Task: estimate the GGA-PBEsol result for TiTaWN$_3$ (Pm, #6) (at 1.5 GPa).
Answer: DOS near E$_F$ (about ±0.4 eV) 0.209 states/eV per atom

Task: estimate the GGA-PBE result for Hf10CoBi4Sb (I422).
Answer: maximum site-projected spin moment 0.810 μB

Q: What does HSE03 give for Ga$_3$PAs$_2$ (P3m1, #156)?
A: The calculated band-gap energy is 1.57 eV.

Task: estimate the GGA-PBEsol result for Tl$_4$SnS$_4$ (P$\bar{4}$3m, #215).
Answer: formation energy from the elements -0.29 eV per atom

Q: What does PET-OMAD-S (machine-learned potential) give for Cu2HgBr4 (I-42m)?
A: The bulk modulus B is 17 GPa.

Task: estimate the GGA-PBEsol result for Ba2AgSb (Fm-3m) (+1.5% biaxial strain in the (001) plane).
Answer: wavenumber of the lowest-lying optical phonon at the Brillouin zone centre (negative if imaginary) 52.82 1/cm

Task: estimate the r²SCAN result for a two-dimensional (2D) nanosheet of InGa$_5$Te$_6$ (+1.2% in-plane biaxial strain).
Answer: electron affinity 3.59 eV

Task: estimate the PBEsol+SOC result for HfZr3O8 (P-4m2) (-0.8% biaxial strain in the (001) plane).
Answer: calculated smallest direct gap 4.145 eV

Q: What does PBE+U give for LiMnSi$_2$O$_6$ (C2/c, #15)?
A: The unit cell dimension a is 9.945 Å, the lattice parameter b is 8.951 Å, the unit-cell edge length c is 5.310 Å and the lattice parameter β (conventional cell) is 112.1 degrees.

Q: What does GGA-PBE give for FeCoB (Amm2, #38) (-3% axial strain in the [100] direction)?
A: The DOS near E$_F$ (about ±0.4 eV) is 0.880 states/eV per atom, the spin polarisation near the Fermi level is -34.69 %, the maximum site-projected spin moment is 2.021 μB, the energy relative to the unstrained structure is 7.645 meV/atom and the uniaxial stress σ (positive in tension) is -9.812 GPa.

Q: What does GGA-PBE give for dinickel silicide (Fm$\bar{3}$m, #225)?
A: The ρ$_{calc}$ is 6.422 g cm⁻³, the mean nearest-neighbor separation is 2.303 Å, the unit cell dimension a is 5.319 Å and the mean distance d$_{avg}$ of the 4 nearest atoms from the Ni site is 2.303 Å.
Experimentally, Ni2Si (Pnma) has a density of 7.2 g/cm³ (290 K).

Task: estimate the LDA result for Ru$_5$Si$_3$ (Pbam, #55) (-2.4% axial strain in the [001] direction).
Answer: atomic volume 12.5 Å3/atom

Task: estimate the PET-MAD-S 1.6 (machine-learned potential) result for Pb$_2$CaTa$_3$O$_9$ (P4/mmm, #123) ((001) plane strained biaxially by +0.5%).
Answer: atomic volume 13.3 Å3/atom

Task: estimate the PET-OMAD-S (machine-learned potential) result for CdZnTiSe$_4$ (I$\bar{4}$, #82).
Answer: wavenumber of the lowest-lying optical phonon at the Brillouin zone centre (negative if imaginary) 56.80 1/cm

Q: What does GGA-PBE give for Co$_4$Cu$_3$Al$_7$ (P3m1, #156) (+1.6% axial strain along [11$\bar{2}$0] at fixed cross-section)?
A: The magnetization M is 0.23 μB/atom.

Q: What does GGA-PBEsol give for Sb$_2$B$_3$N$_5$ (R3m, #160) (-2% axial strain in the [0001] direction)?
A: The mean transverse normal strain is 0.121 %.

Q: What does optB86b-vdW give for tetragonal strontium molybdate?
A: The calculated band-gap energy is 3.69 eV.

Q: What does vdW-DF2 give for WV$_3$Se$_7$Te (P3m1, #156)?
A: The DOS near E$_F$ (about ±0.4 eV) is 0.326 states/eV per atom, the spin polarisation near the Fermi level is -27.19 % and the maximum site-projected spin moment is 1.075 μB.

Task: estimate the revTPSS result for Zr$_2$SiN$_4$ (Pm, #6) (remark: doubtful).
Answer: hole eff. mass (directional harmonic avg.) 1.875 m₀

Q: What does PBE+D3(BJ) give for hafnia (P$\bar{3}$m1, #164) (+3.6% shear, axes [11$\bar{2}$0] and [0001])?
A: The mean nearest-neighbor separation is 2.098 Å, the minimum first-shell distance around Hf is 2.098 Å and the first-shell Hf bond distance (max.) is 2.099 Å.

Q: What does LDA give for ordered Sn$_{0.5}$Ge$_{0.5}$ (P6$_3$/mmc, #194) (remark: doubtful: it relaxed to a cell whose proportions differ from the given one's by over 8%)?
A: The DOS near E$_F$ (about ±0.2 eV) is 0.529 states/eV per atom, the average Fermi velocity is 10.62 10⁵ m/s and the ΔE relative to P$\bar{3}$m1 is 29.56 meV/atom.

Task: estimate the r²SCAN result for a two-dimensional (2D) nanosheet of NbSSe (remark: doubtful).
Answer: E$_{vac}$ − E$_F$ 6.01 eV

Task: estimate the GGA-PBEsol result for a two-dimensional (2D) nanosheet of ZrSnSe$_4$ (-1.2% in-plane uniaxial strain perpendicular to the shortest lattice vector).
Answer: E$_{vac}$ − E$_F$ 5.91 eV

Task: estimate the GGA-PBEsol result for Sc$_4$YInN$_6$ (C2/m, #12) (remark: doubtful).
Answer: m$_e$* 0.32 m₀

Task: estimate the PET-OMat-S (machine-learned potential) result for TaWCN (P3m1, #156).
Answer: wavenumber of the lowest-lying optical phonon at the Brillouin zone centre (negative if imaginary) 152.9 1/cm

Q: What does GGA-PBE give for ordered Si$_{0.5}$Ge$_{0.5}$ (P$\bar{3}$m1, #164)?
A: The bulk modulus B is 74 GPa.

Q: What does HSE give for a two-dimensional (2D) nanosheet of GeBi$_2$Te$_4$ (remark: doubtful)?
A: The electron affinity is 4.87 eV.

Task: estimate the r²SCAN result for ilmenite-type magnesium metagermanate (at 2.5 GPa).
Answer: m$_e$* 0.36 m₀

Q: What does LDA give for CdCl2-type NiCl2 (R-3m) (remark: without LO-TO splitting)?
A: The highest optical phonon frequency at Γ is 283 1/cm.

Q: What does Stillinger-Weber (force field) give for Cd$_3$HgZn$_2$Te$_6$ (Cm, #8)?
A: The bulk modulus B is 46 GPa.

Task: estimate the GGA-PBE result for In$_2$AlSbAs$_2$ (I$\bar{4}$m2, #119) ((001) plane strained biaxially by -3%) (remark: without LO-TO splitting).
Answer: highest optical phonon frequency at Γ 333 1/cm

Q: What does HSE06@PBE give for Al4P3As (I-42m) (+1% biaxial strain in the (001) plane)?
A: The calculated band-gap energy is 2.09 eV.